Simulation summary

Task: estimate the PBEsol+DMFT on the frontier bands at 600 K, paramagnetic result for KRuO₃ (potassium ruthenium oxide) [#148] (kelvin: 600).
Answer: paramagnet's gap by DMFT on the frontier bands 2.5 eV, paramagnet's lasting local moment along one axis by DMFT on the frontier bands 2.9 μB and instantaneous local moment along one axis by DMFT on the frontier bands 2.95 μB

Task: estimate the r2SCAN+DMFT on the frontier bands at 600 K, paramagnetic result for Sr2ZrNbO6 [P21/c] (bands: r2scan, kelvin: 600).
Answer: paramagnet's gap by DMFT on the frontier bands 0.0 eV and paramagnet's lasting local moment along one axis by DMFT on the frontier bands 0.5 μB

Q: What does r2SCAN+DMFT on the frontier bands at 600 K, paramagnetic give for MgVO₃ (magnesium vanadium oxide) [#148] (bands: r2scan, kelvin: 600)?
A: The paramagnet's gap by DMFT on the frontier bands is 2.2 eV and the paramagnet's lasting local moment along one axis by DMFT on the frontier bands is 1 μB.

Q: What does r2SCAN+DMFT on the frontier bands at 600 K, paramagnetic give for BaSrVO₄ (barium strontium vanadium oxide) [#129] (bands: r2scan, kelvin: 600)?
A: The paramagnet's gap by DMFT on the frontier bands is 1.8 eV and the paramagnet's lasting local moment along one axis by DMFT on the frontier bands is 1 μB.

Q: What does PBEsol+DMFT on the frontier bands at 600 K with U = 4.1 eV and J = 0.8 eV, paramagnetic give for NaLaCoWO₆ [#4] (u: 4.1, j: 0.8, kelvin: 600)?
A: The paramagnet's gap by DMFT on the frontier bands is 1.4 eV, the paramagnet's lasting local moment along one axis by DMFT on the frontier bands is 3 μB and the instantaneous local moment along one axis by DMFT on the frontier bands is 3 μB.